Relaxed structures from a DFT study of C on Sb's site in Al8SbAs7 (F-43m)

They can include metastable forms and reference structures, such as a clean host or a free molecule. Learned potentials proposed many of the starting structures, and made any amorphous part.

A periodic cell (Al32As28CSb3, charge -1), relaxed in r2SCAN with forces of up to 0.11 eV/Å left:
64
Lattice="0 11.485 0 -11.485 0 0 0 0 11.485" pbc="T T T"
As -8.72 2.769 0.025
Sb -5.75 5.74 -0.001
As -2.772 8.716 0.009
Al -10.327 1.163 1.168
Al -1.167 10.321 1.16
Al -4.287 1.431 1.428
Al -1.433 4.28 1.428
Al -10.057 7.202 1.427
Al -7.208 10.054 1.429
Al -7.292 4.197 1.481
Al -4.202 7.286 1.471
As -8.717 0.018 2.768
As -11.471 2.772 2.77
As -0.013 8.717 2.766
As -2.771 11.475 2.766
As -5.744 2.862 2.862
As -8.627 5.745 2.862
As -2.863 5.743 2.858
As -5.744 8.626 2.86
Al -7.292 1.479 4.198
Al -10.011 4.199 4.2
Al -1.477 7.289 4.195
Al -4.201 10.015 4.197
Al -1.433 1.432 4.282
Al -4.311 4.311 4.306
Al -7.178 7.178 4.305
Al -10.057 10.056 4.281
Sb -5.75 -0.001 5.742
As -0.003 0.001 5.739
As -8.63 2.86 5.746
As -2.868 2.863 5.739
As -5.746 5.743 5.74
Sb -0.007 5.742 5.742
As -8.626 8.622 5.739
As -2.863 8.626 5.741
Al -10.063 1.426 7.208
Al -7.181 4.308 7.175
Al -4.311 7.178 7.173
Al -1.433 10.057 7.203
Al -4.206 1.478 7.284
Al -1.486 4.198 7.286
Al -10.01 7.283 7.284
Al -7.291 10.004 7.287
As -5.751 2.861 8.624
As -8.628 5.738 8.624
As -2.868 5.746 8.622
As -5.744 8.621 8.622
As -2.776 0.018 8.711
As -0.03 2.77 8.714
As -11.471 8.714 8.71
As -8.72 11.459 8.715
Al -4.205 4.198 10.007
Al -7.291 7.285 10.006
Al -7.213 1.427 10.057
Al -10.063 4.276 10.058
Al -1.433 7.202 10.052
Al -4.288 10.056 10.053
Al -1.173 1.161 10.321
Al -10.33 10.316 10.321
C -11.481 0.008 11.475
As -5.747 0.001 11.483
As -2.773 2.771 11.465
As -0.004 5.744 11.483
As -8.718 8.716 11.465

A periodic cell (Al32As28CSb3, charge +1), relaxed in r2SCAN:
64
Lattice="0 11.485 0 -11.485 0 0 0 0 11.485" pbc="T T T"
As -8.732 2.757 0.011
As -0.012 5.736 0
As -5.756 11.48 0.001
Al -10.33 1.161 1.175
Al -1.161 10.332 1.17
Al -4.303 1.428 1.432
Al -1.418 4.276 1.429
Al -10.064 7.187 1.432
Al -7.217 10.073 1.43
Al -7.316 4.179 1.487
Al -4.159 7.337 1.488
As -8.721 0.01 2.78
As -11.483 2.767 2.777
As -0.013 8.709 2.764
As -2.782 11.475 2.764
As -5.755 2.856 2.858
As -8.635 5.738 2.86
As -2.875 5.718 2.856
As -5.771 8.615 2.857
Al -7.299 1.486 4.2
Al -10.01 4.195 4.195
Al -1.467 7.32 4.199
Al -4.178 10.026 4.202
Al -1.431 1.433 4.29
Al -4.335 4.303 4.314
Al -7.188 7.156 4.314
Al -10.057 10.062 4.289
As -8.637 2.858 5.748
As -2.879 2.858 5.732
As -5.751 5.74 5.745
Sb -0.014 5.72 5.74
As -8.632 8.612 5.732
As -2.876 8.612 5.742
Sb -5.771 11.479 5.738
As -0.013 11.477 5.739
Al -10.062 1.428 7.204
Al -7.181 4.312 7.171
Al -4.322 7.167 7.178
Al -1.433 10.061 7.201
Al -4.184 1.486 7.299
Al -1.49 4.192 7.3
Al -10.008 7.315 7.299
Al -7.297 10.003 7.296
As -5.771 2.854 8.63
As -8.639 5.72 8.631
As -2.872 5.745 8.624
As -5.747 8.617 8.622
As -2.79 0.007 8.706
As -0.03 2.761 8.71
As 0 8.706 8.709
As -8.729 11.456 8.709
Al -4.158 4.189 10.016
Al -7.304 7.337 10.018
Al -7.219 1.416 10.065
Al -10.076 4.273 10.069
Al -1.425 7.191 10.056
Al -4.302 10.066 10.055
Al -1.17 1.164 10.322
Al -10.328 10.325 10.324
C -0.006 0.003 11.48
As -2.777 2.754 11.482
Sb -5.775 5.713 11.477
As -8.739 8.714 11.482
As -2.775 8.715 11.481

A periodic cell (Al64As56CSb7, charge -1), relaxed in r2SCAN:
128
Lattice="-11.485 0 11.485 0 11.485 11.485 -11.485 11.485 0" pbc="T T T"
C 0 -0.001 -0.001
As -5.729 2.866 2.866
As -2.867 5.73 2.868
As -8.62 5.755 2.864
As -5.755 8.618 2.867
Al -4.311 4.31 4.311
Al -7.178 7.176 4.308
Al -10.049 10.051 4.271
Al -12.92 12.921 4.269
As -2.866 2.866 5.729
As -5.746 5.742 5.745
As -14.348 8.62 5.733
As -8.619 8.619 5.731
As -11.485 11.486 5.718
As -8.619 14.348 5.734
As -8.62 2.865 5.756
As -2.868 8.618 5.755
Al -7.178 4.308 7.177
Al -9.991 7.232 7.232
Al -4.31 7.176 7.177
Al -7.232 9.992 7.232
Al -12.908 10.061 7.162
Al -10.06 12.909 7.161
Al -15.738 12.979 7.232
Al -12.98 15.738 7.232
As -5.756 2.865 8.62
As -14.351 5.736 8.62
As -8.62 5.73 8.62
As -2.865 5.756 8.62
As -17.235 8.619 8.622
As -11.495 8.61 8.613
As -5.731 8.619 8.619
As -14.359 11.475 8.612
As -8.611 11.494 8.611
As -5.735 14.348 8.62
As -11.476 14.358 8.61
As -8.622 17.236 8.622
Al -10.05 4.27 10.05
Al -7.232 7.232 9.991
Al -9.988 9.988 9.988
Al -4.271 10.05 10.049
Al -18.7 12.92 10.05
Al -12.982 12.982 9.988
Al -15.737 15.738 9.99
Al -12.919 18.7 10.05
Al -12.91 7.161 10.062
Al -15.807 10.06 10.062
Al -7.162 12.909 10.061
Al -10.061 15.806 10.06
As -11.486 5.718 11.486
As -14.359 8.609 11.478
As -8.613 8.61 11.495
As -17.251 11.485 11.485
Sb -11.486 11.485 11.485
As -5.718 11.486 11.485
As -20.196 14.259 11.504
As -14.359 14.357 11.494
As -8.611 14.358 11.476
Sb -17.228 17.226 11.507
As -11.485 17.251 11.484
As -14.259 20.197 11.501
Al -21.806 12.649 12.649
Al -12.652 21.803 12.651
Al -12.922 4.27 12.922
Al -10.062 7.162 12.911
Al -18.698 10.049 12.921
Al -7.163 10.061 12.908
Al -15.807 12.908 12.91
Al -4.269 12.921 12.92
Al -12.908 15.806 12.908
Al -10.05 18.7 12.919
Al -15.739 7.23 12.98
Al -12.982 9.987 12.983
Al -9.988 12.982 12.982
Al -18.772 15.683 12.962
Al -7.232 15.738 12.979
Al -15.682 18.772 12.958
As -5.735 8.62 14.348
As -20.197 11.502 14.257
As -22.952 14.26 14.258
As -14.348 17.235 14.347
As -11.501 20.198 14.259
As -14.259 22.952 14.258
As -8.621 5.736 14.351
As -11.478 8.61 14.36
As -14.36 11.492 14.36
As -8.612 11.475 14.359
As -17.234 14.348 14.351
As -11.494 14.357 14.36
Al -12.98 7.23 15.74
Al -15.739 9.991 15.74
Al -18.772 12.958 15.682
Al -7.232 12.979 15.738
Al -21.495 15.682 15.683
Al -9.991 15.738 15.738
Al -12.958 18.772 15.682
Al -15.683 21.495 15.683
Al -10.061 10.059 15.808
Al -12.91 12.908 15.808
Al -15.793 15.795 15.793
Al -18.66 18.661 15.794
As -8.621 8.619 17.236
Sb -17.228 11.508 17.228
As -14.351 14.348 17.234
Sb -22.948 17.227 17.228
As -17.229 17.225 17.229
Sb -11.506 17.227 17.228
Sb -17.228 22.949 17.228
As -11.485 11.485 17.251
Al -12.921 10.049 18.698
Al -10.051 12.92 18.7
Al -18.663 15.792 18.663
Al -15.794 18.662 18.66
Al -15.682 12.958 18.772
Al -12.962 15.682 18.771
Al -21.497 18.772 18.773
Al -18.772 21.494 18.773
As -14.259 11.501 20.196
As -11.504 14.259 20.197
As -22.954 20.198 20.196
As -20.197 22.953 20.197
Al -15.683 15.683 21.494
Al -18.773 18.772 21.498
Al -12.65 12.649 21.806
Al -21.806 21.806 21.806
Sb -17.228 17.227 22.948
As -14.259 14.259 22.951
As -20.197 20.198 22.954

A periodic cell (Al32As28CSb3, charge -1), relaxed in HSE06:
64
Lattice="0 11.485 0 -11.485 0 0 0 0 11.485" pbc="T T T"
As -8.716 2.774 0.016
Sb -5.747 5.743 0
As -2.776 8.713 0.003
Al -10.328 1.161 1.165
Al -1.168 10.322 1.163
Al -4.291 1.432 1.429
Al -1.435 4.285 1.429
Al -10.058 7.197 1.429
Al -7.205 10.055 1.428
Al -7.287 4.202 1.474
Al -4.206 7.283 1.469
As -8.714 0.011 2.773
As -11.478 2.776 2.771
As -0.009 8.712 2.772
As -2.777 11.48 2.772
As -5.747 2.864 2.863
As -8.625 5.742 2.863
As -2.867 5.745 2.861
As -5.745 8.623 2.86
Al -7.286 1.473 4.204
Al -10.016 4.203 4.203
Al -1.474 7.282 4.201
Al -4.208 10.015 4.201
Al -1.433 1.432 4.285
Al -4.312 4.31 4.308
Al -7.179 7.176 4.308
Al -10.058 10.056 4.286
Sb -5.746 0 5.742
As -0.004 0.001 5.742
As -8.626 2.864 5.741
As -2.868 2.863 5.741
As -5.746 5.743 5.741
Sb -0.004 5.742 5.742
As -8.626 8.621 5.741
As -2.867 8.623 5.737
Al -10.06 1.43 7.202
Al -7.18 4.309 7.176
Al -4.313 7.176 7.174
Al -1.435 10.053 7.198
Al -4.208 1.474 7.282
Al -1.479 4.202 7.281
Al -10.016 7.282 7.281
Al -7.287 10.01 7.28
As -5.747 2.862 8.621
As -8.627 5.743 8.62
As -2.868 5.742 8.62
As -5.747 8.621 8.619
As -2.777 0.011 8.708
As -0.022 2.773 8.71
As -11.478 8.712 8.71
As -8.716 11.468 8.709
Al -4.209 4.203 10.01
Al -7.286 7.28 10.01
Al -7.209 1.428 10.056
Al -10.061 4.28 10.054
Al -1.434 7.198 10.052
Al -4.291 10.055 10.051
Al -1.171 1.161 10.323
Al -10.328 10.319 10.324
As -5.745 0.001 11.483
C 0.001 0.005 11.478
As -2.778 2.776 11.472
As -0.003 5.742 11.482
As -8.714 8.71 11.473

A periodic cell (Al32As28CSb3, net moment 1 μB), relaxed in HSE06:
64
Lattice="0 11.485 0 -11.485 0 0 0 0 11.485" pbc="T T T"
As -5.743 0.001 0
As -8.723 2.767 0.012
As -0.003 5.746 0
Al -10.328 1.161 1.169
Al -1.157 10.333 1.167
Al -4.294 1.432 1.433
Al -1.417 4.279 1.427
Al -10.057 7.195 1.433
Al -7.21 10.072 1.427
Al -7.305 4.185 1.486
Al -4.168 7.321 1.479
As -8.717 0.015 2.778
As -11.475 2.774 2.778
As -0.01 8.713 2.768
As -2.776 11.48 2.768
As -5.745 2.865 2.864
As -8.625 5.745 2.865
As -2.868 5.729 2.855
As -5.761 8.621 2.854
Al -7.289 1.482 4.203
Al -10.007 4.2 4.204
Al -1.469 7.303 4.202
Al -4.186 10.021 4.201
Al -1.428 1.433 4.288
Al -4.321 4.308 4.315
Al -7.182 7.168 4.315
Al -10.057 10.061 4.288
Sb -5.757 -0.001 5.74
As -0.004 0.001 5.742
As -8.625 2.864 5.748
As -2.868 2.865 5.738
As -5.746 5.744 5.744
Sb -0.005 5.734 5.74
As -8.625 8.622 5.737
As -2.868 8.622 5.741
Al -10.058 1.432 7.205
Al -7.177 4.313 7.175
Al -4.315 7.175 7.174
Al -1.429 10.06 7.201
Al -4.189 1.482 7.291
Al -1.48 4.202 7.29
Al -10.008 7.3 7.291
Al -7.289 10.009 7.29
As -5.758 2.861 8.631
As -8.628 5.732 8.631
As -2.866 5.75 8.62
As -5.74 8.624 8.62
As -2.776 0.014 8.71
As -0.024 2.77 8.71
As -11.476 8.713 8.71
As -8.72 11.466 8.71
Al -4.168 4.195 10.013
Al -7.295 7.322 10.012
Al -7.212 1.42 10.064
Al -10.07 4.278 10.063
Al -1.425 7.198 10.052
Al -4.291 10.065 10.052
Al -1.161 1.162 10.326
Al -10.327 10.327 10.326
C -11.483 0.007 11.48
As -2.772 2.764 11.48
Sb -5.766 5.724 11.48
As -8.725 8.717 11.48
As -2.769 8.721 11.482

A periodic cell (Al32As28CSb3, charge -1), relaxed in DD-RSH-CAM:
64
Lattice="0 11.485 0 -11.485 0 0 0 0 11.485" pbc="T T T"
As -8.719 2.772 0.015
Sb -5.746 5.743 0
As -2.774 8.715 0.002
Al -10.331 1.158 1.163
Al -1.165 10.324 1.16
Al -4.291 1.432 1.429
Al -1.435 4.285 1.429
Al -10.058 7.197 1.429
Al -7.205 10.055 1.428
Al -7.291 4.198 1.477
Al -4.202 7.287 1.471
As -8.716 0.01 2.77
As -11.479 2.773 2.769
As -0.008 8.715 2.769
As -2.775 11.482 2.77
As -5.745 2.864 2.863
As -8.625 5.744 2.863
As -2.867 5.744 2.861
As -5.746 8.623 2.86
Al -7.291 1.476 4.199
Al -10.013 4.199 4.199
Al -1.477 7.287 4.197
Al -4.204 10.012 4.196
Al -1.433 1.432 4.285
Al -4.313 4.31 4.308
Al -7.179 7.176 4.308
Al -10.058 10.056 4.286
Sb -5.746 0 5.742
As -0.004 0.001 5.742
As -8.626 2.864 5.742
As -2.868 2.863 5.739
As -5.746 5.743 5.741
Sb -0.004 5.743 5.742
As -8.626 8.621 5.739
As -2.867 8.623 5.739
Al -10.06 1.429 7.203
Al -7.18 4.309 7.176
Al -4.313 7.176 7.174
Al -1.435 10.053 7.199
Al -4.204 1.476 7.286
Al -1.483 4.198 7.285
Al -10.014 7.286 7.286
Al -7.291 10.007 7.285
As -5.749 2.862 8.622
As -8.627 5.741 8.62
As -2.868 5.744 8.62
As -5.746 8.621 8.619
As -2.775 0.01 8.71
As -0.021 2.771 8.712
As -11.479 8.715 8.712
As -8.718 11.469 8.712
Al -4.205 4.199 10.007
Al -7.291 7.284 10.007
Al -7.21 1.428 10.056
Al -10.061 4.28 10.054
Al -1.434 7.198 10.052
Al -4.291 10.055 10.052
Al -1.169 1.158 10.326
Al -10.331 10.321 10.326
As -5.745 0.001 11.482
C 0.001 0.005 11.478
As -2.776 2.774 11.473
As -0.003 5.742 11.482
As -8.716 8.713 11.474

A periodic cell (Al32As28CSb3, net moment 1 μB), relaxed in DD-RSH-CAM:
64
Lattice="0 11.485 0 -11.485 0 0 0 0 11.485" pbc="T T T"
As -5.743 0.001 0
As -8.725 2.765 0.011
As -0.003 5.746 0
Al -10.331 1.159 1.167
Al -1.155 10.335 1.164
Al -4.294 1.433 1.433
Al -1.418 4.28 1.428
Al -10.057 7.195 1.433
Al -7.21 10.072 1.428
Al -7.307 4.182 1.488
Al -4.166 7.323 1.482
As -8.719 0.014 2.775
As -11.476 2.772 2.775
As -0.009 8.715 2.765
As -2.774 11.481 2.765
As -5.744 2.865 2.864
As -8.624 5.746 2.864
As -2.868 5.728 2.855
As -5.762 8.622 2.854
Al -7.293 1.485 4.199
Al -10.005 4.196 4.2
Al -1.472 7.307 4.198
Al -4.183 10.018 4.197
Al -1.428 1.434 4.288
Al -4.321 4.309 4.314
Al -7.181 7.168 4.314
Al -10.056 10.061 4.288
Sb -5.756 -0.001 5.74
As -0.004 0.001 5.742
As -8.625 2.864 5.749
As -2.868 2.865 5.736
As -5.746 5.744 5.744
Sb -0.005 5.734 5.74
As -8.625 8.622 5.736
As -2.868 8.622 5.743
Al -10.058 1.432 7.205
Al -7.176 4.313 7.176
Al -4.315 7.175 7.174
Al -1.429 10.06 7.201
Al -4.185 1.485 7.295
Al -1.483 4.198 7.294
Al -10.005 7.304 7.295
Al -7.292 10.006 7.294
As -5.759 2.861 8.631
As -8.629 5.731 8.631
As -2.867 5.751 8.62
As -5.738 8.623 8.62
As -2.774 0.013 8.712
As -0.024 2.767 8.712
As -11.477 8.715 8.712
As -8.722 11.467 8.712
Al -4.165 4.192 10.011
Al -7.298 7.324 10.01
Al -7.212 1.42 10.064
Al -10.069 4.278 10.063
Al -1.425 7.198 10.053
Al -4.291 10.065 10.052
Al -1.159 1.159 10.329
Al -10.33 10.33 10.329
C -11.483 0.007 11.48
As -2.77 2.763 11.481
Sb -5.765 5.726 11.48
As -8.727 8.719 11.481
As -2.767 8.722 11.482
